LAK on r2SCAN geometries predicts that an O atom (bonded to 1 In and 2 Ga; 2.87 Å from the defect) at an O vacancy holding one H (charge +1; as H on metal; the missing O was bonded to 2 In and 1 Ga; nearest metals Ga at 1.9 Å, In at 2.1 Å, In at 2.5 Å, Ga at 3.3 Å and In at 3.7 Å) in low-density a-InGaZnO<sub>4</sub> model with ρ = 4.75 g·cm⁻³ (remark: such values missed their lab check; a learned potential made the glass) has a nuclear quadrupole coupling constant C_Q of ¹⁷O of 5.11 MHz.